{"compound": "beta-silicon nitride", "space_group": "P6_3/m, no. 176", "system": "C(Si) defect, charge +1, spin 1/2, about Cs symmetry, nucleus: Si with 4 N at 1.73 Å, 1.73 Å from the atom with the most spin", "method": "DD-PBE0 on HSE06 geometries", "remark": "the isotropic part lacks core polarization", "isotropic ²⁹Si hyperfine coupling a [MHz]": 31.9, "axial ²⁹Si hyperfine coupling b (A∥ = a + 2b) [MHz]": 0.52}
{"compound": "diamond cubic Si", "space_group": "Fd-3m", "system": "In on Si's site next to Zn on Si's site, charge 0, spin 1/2, about Cs symmetry, nucleus: Si with 3 Si at 2.33 to 2.37 Å and 1 Zn at 2.38 Å, with the most spin, mean of 2 alike", "method": "PBEsol on HSE06 geometries", "remark": "the cell is far too small for this state; the isotropic part lacks core polarization", "isotropic ²⁹Si hyperfine coupling a [MHz]": -24.0, "axial ²⁹Si hyperfine coupling b (A∥ = a + 2b) [MHz]": -10.1}
{"compound": "zinc-blende silicon carbide", "system": "N(C)–Vac(Si) center, 3C polytype, charge 0, spin 3/2, about C3v symmetry, nucleus: Si with 4 C at 1.84 to 1.90 Å, 1.84 Å from the atom with the most spin, mean of 3 alike", "method": "HSE06", "remark": "a state with opposed spins is lower; not HSE06's ground state; the isotropic part lacks core polarization", "isotropic ²⁹Si hyperfine coupling a [MHz]": 11.1, "axial ²⁹Si hyperfine coupling b (A∥ = a + 2b) [MHz]": 0.15}
{"compound": "quartz (silica)", "space_group": "P3_221, no. 154", "system": "Pt(Si) defect, charge +1, spin 1/2, about C2 symmetry, nucleus: Si with 4 O at 1.60 to 1.62 Å, 5.63 Å from the atom with the most spin, mean of 2 alike", "method": "PBEsol on HSE06 geometries", "remark": "the ground state is unsure; the isotropic part lacks core polarization", "isotropic ²⁹Si hyperfine coupling a [MHz]": 0.80, "axial ²⁹Si hyperfine coupling b (A∥ = a + 2b) [MHz]": -0.15}